Calculated properties

With r2SCAN+rVV10, we obtain for AgSb6Te10 [R-3m] an average interband ε₂ between 800 and 2500 nm of 26.
With r2SCAN, we obtain for PdPtCuAg [No. 160] an average interband ε₂ between 800 and 2500 nm of 26.
With r2SCAN, we obtain for ScIrGa5 [P4/mmm] an average interband ε₂ between 800 and 2500 nm of 32.
With r2SCAN, we obtain for Y2PdGe3 [No. 25] an average interband ε₂ between 800 and 2500 nm of 28.
Calculations on Hf3Rh4Ag [No. 166] with r2SCAN yield an average interband ε₂ between 800 and 2500 nm of 26.
Calculations on ScHf2Pd4Si4 [No. 71] with r2SCAN yield an average interband ε₂ between 800 and 2500 nm of 23.
With r2SCAN, we obtain for NiGeAs4 [No. 14] an average interband ε₂ between 800 and 2500 nm of 39.
With r2SCAN, we obtain for RhPtGe4 [No. 15] an average interband ε₂ between 800 and 2500 nm of 32.